| compound | case | functional | remark | result |
|---|---|---|---|---|
| low-density non-crystalline InGaZnO4 (mass density 4.75 g/cm³) | O atom (bonded to 1 In, 1 Ga and 1 Zn at 1.82 to 2.15 Å), defect-free, quenched sample 6 | r2SCAN | such values missed their lab check; a learned potential made the glass | ¹⁷O quadrupolar coupling constant C_Q 3.87 MHz; η (EFG) 0.15 |
| TiO2:Ca,F (rutile, 1 Ca_Ti + 2 F_O in 8 f.u.) | lowest arrangement found, stress-free, space group P1, the ideal rutile cell's axes a ≤ b | r2SCAN+rVV10 | this method missed its lab check; undoped rutile TiO2 comes out much too soft | soft TO mode frequency for E ∥ a 144 cm⁻¹; soft phonon frequency for polarization along b 82 cm⁻¹; soft-mode wavenumber along c 134 cm⁻¹; relative contribution of the soft mode to the lattice dielectric constant along a 0.17; fraction of the b-axis ionic permittivity due to the soft mode 0.12; soft-mode share of the c-axis lattice permittivity 0.27 |